Calculated properties

crystal; symmetry; case; theory; remark; result; experiment
Ta2O5; Cmmm; Se substituting for O (site 3 of 3), 2% Se; HSE; -; "theoretical largest spacing between adjacent energy levels near the Fermi level 2.375 eV; theoretical HOMO-LUMO energy gap ΔEHL 2.375 eV"; undoped Ta2O5 (phase not stated): band gap 4.2 eV (300 K)
GaBPAs; R3m; with -1.2% equibiaxial strain parallel to (0001) in the ordered crystal's frame; DD-r2SCANH; -; "theoretical largest spacing between adjacent energy levels near the Fermi level 1.246 eV; theoretical HOMO-LUMO energy gap ΔEHL 1.246 eV"; -
PtPdZn4; -; (100) film, about 8 Å thick (on the ordered crystal's own axes), with Cd for the outermost Zn; r²SCAN; -; theoretical band-gap energy 0.00 eV; -
ThSi2-type YSi2; -; point defect As_Si, substitution level 1/20; DFT-LDA; doubtful: it includes the strain energy of another functional's geometry; energy of substitution 0.18 eV; -
Pt2S3; R-3m; neutral point defect V_S (site 2 of 3), 30 atoms per supercell; r2SCAN+D3(BJ); -; "average outward displacement of the defect's nearest neighbors -0.015 angstrom; maximum atomic displacement in the host lattice 0.084 angstrom"; -
Hf8Co4Sn3Sb; Cm; -; r²SCAN; -; "average distance from Sn to its 9 nearest neighbors 2.915 angstrom; average distance from Sb to its 9 nearest neighbors 2.915 angstrom"; -
HfZr2Sc3CoBi2; Amm2; -; r²SCAN; -; "D(E) averaged from about 0.4 eV below to about 0.4 eV above EF 0.795 states/eV per atom; mixing enthalpy with respect to Amm2 Hf4Zr2CoBi2 and Amm2 Zr2Sc4CoBi2 43.99 meV atom⁻¹"; -
CrFeCo2; P4/mmm; neutral point defect Co_Cr, 32-atom simulation cell, with respect to the elemental phases; PET-OMat-S (machine-learned potential); -; energy of formation 0.26 eV; -
LuCu2Si2; I4/mmm; -; r2SCAN-L; doubtful: it includes the strain energy of another functional's geometry; formation energy -0.50 eV per atom; -
Mg2Cd3Zn3O8; Pm; neutral point defect V_O (site 2 of 8), 32-atom simulation cell, with respect to the elemental phases; r²SCAN; -; energy of formation 3.60 eV; -
Ca4N2ClI; R-3m; (11-20) surface, 5.5 Å film; HSE; -; conduction band minimum below the vacuum level 2.10 eV; -
MgY2S3; P-3m1; -; GGA-PBEsol; doubtful; D(E) averaged from about 0.2 eV below to about 0.2 eV above EF 0.255 states/eV per atom; -
Hf3Mn2Ir; P4/mmm; -; GGA-PBEsol; -; bulk modulus B 191 GPa; -
Rh8Al (1 1 0); I4/mmm; slab thickness = 17.0 Å; r2SCAN+D3(BJ); -; work function 4.95 eV; -
Ga2SSe2; Cc; -; GW (G0W0 from HSE06); -; "theoretical largest spacing between adjacent energy levels near the Fermi level 3.065 eV; theoretical HOMO-LUMO energy gap ΔEHL 3.065 eV"; -
rock salt TaC; -; point defect Ge_C, substitution level 1/27; r²SCAN; -; "length of lattice vector a 4.494 angstrom; doped-site bond distance d_avg, averaged over the 6 nearest neighbours 2.440 angstrom; lattice volume change on a per-atom basis 2.109 %"; -
Cs2SrZn2S4; C2/m; -; HISS; -; theoretical band-gap energy 3.86 eV; -
Cu2CdSnTe4; I-42m; Ta substituting for Cd, 1 in 4; HSE; doubtful: it includes the strain energy of another functional's geometry; energy of substitution 2.49 eV; -
B20 FeSi; -; -; PBEsol+DMFT; -; "maximum PM-phase persistent d-shell moment 0.272 μ_B; largest instantaneous d-shell magnetic moment 1.602 μ_B"; -
In2AlN2P; C2; -; GGA-PBEsol; doubtful: it relaxed to a cell whose proportions differ from the given one's by over 8%; volume per atom 16.6 Å³/atom; -
Mg3ScPt12; P4/mmm; neutral point defect V_Pt (site 2 of 5), 32 atoms per supercell; HSE; -; D(E) averaged from about 0.4 eV below to about 0.4 eV above EF 0.610 states/eV per atom; -
Mg2Cd3Zn3S8; Pm; neutral point defect F_i, 32-atom simulation cell, with respect to the elemental phases; r²SCAN; -; energy of formation -2.26 eV; -
PdNiIn2; Fm-3m; (110) surface, 6.8 Å film; GGA-PBEsol; -; work function 4.53 eV; -
chalcopyrite ZnSiAs2; I-42d; Hg substituting for Zn, 1 in 16; r2SCAN+SOC; doubtful: it includes the strain energy of another functional's geometry; energy of substitution 0.95 eV; -